Simulation summary

- bare (111)-oriented platinum surface, C atom (in C3H9Si; bonded to 3 H and Si; one of 3 alike) of reacted SiMe3Cl (split into C3H9Si (on Pt) and Cl (on Pt)), adsorbate coverage of 0.94 per nm²: PBEsol ΔSCF on r²SCAN+rVV10 geometries (remark: its lab check passed, but had no case like this; other products may be lower) C 1s XPS peak position on a Fermi-referenced binding-energy scale calibrated with one measured line 282.93 eV
- Si(100)-p(2×2) (clean, buckled dimers), C atom (in C3H9Si; bonded to 3 H and Si; one of 3 alike) of reacted SiMe3(OH) (split into C3H9Si (on Si) and OH (on Si)), adsorbate coverage of 0.85 per nm²: HSE06 ΔSCF on r²SCAN+rVV10 geometries (remark: its lab check passed, but had no case like this; other products may be lower) C 1s BE (vs. E_vac of the adsorbate-free surface, one-point calibration to experiment) 289.04 eV
- SiO2 (amorphous, 4.1 surface F per nm²), C atom (bonded to H and 2 N) of intact adsorbed imidazole, adsorbate coverage of 0.69 per nm²: r²SCAN ΔSCF on r²SCAN+rVV10 geometries (remark: its lab check passed, but had no case like this; one small patch, and a learned potential made the glass; the surface is metastable, as it has a lower form) C 1s BE (vs. E_vac of the adsorbate-free surface, one-point calibration to experiment) 293.35 eV
- gaseous 1,3-butadiene, C atom (bonded to H and 2 C; one of 2 alike), isolated molecule: HSE06 ΔSCF on r²SCAN+rVV10 geometries C 1s core ionization energy (vacuum-level reference, calibrated using one measured peak) 290.85 eV, ΔBE(C 1s) vs. gas-phase CH4 (reference C bonded to 4 H) 0.01 eV